Simulation summary

[r2SCAN+rVV10] C16H16N6O12 (space group P-1): theoretical band gap = 2.16 eV
[DFT-r2SCAN] IrSe2 (space group #12): mean Bader basin volume (Ir) = 17.7 Å³, mean Bader basin volume (Se) = 20.4 Å³
[r2SCAN+rVV10] Au2Rb5OCl (space group #71): energy of formation = -0.92 eV/atom
[DFT-r2SCAN] Sc4MnAg3 (space group P4/mmm): net moment = 0.00 μB/atom
[DFT-r2SCAN] Ga5CuSc3 (space group #189): shear modulus = 54.3 GPa, Young's modulus = 137 GPa, Poisson ratio = 0.26, density = 5.94 g/cm³, hydrostatic bulk modulus = 95.9 GPa, universal anisotropy index = 0.88
[DFT-r2SCAN] Sr2ZnSn3 (space group Cm): electrons per atom (filled shells, Zn 3d) = 10, band centre from the Fermi level (filled shells, Zn 3d) = -7.86 eV, electrons per atom (filled shells, Sn 5s) = 1.6, band centre from the Fermi level (filled shells, Sn 5s) = -7.76 eV, electrons per atom (filled shells, Sn 5p) = 3.5, band centre from the Fermi level (filled shells, Sn 5p) = -2.61 eV
[DFT-r2SCAN] InSc (space group #123): largest spin moment within a sphere = 0.40 μB
[r2SCAN shifted to the HSE06 gap + spin-orbit coupling] demicheleite-(I) (BiSI) (space group Pnma): refractive index at 589 nm (along a) = 3.46, refractive index at 589 nm (along b) = 4.36, refractive index at 589 nm (along c) = 3.99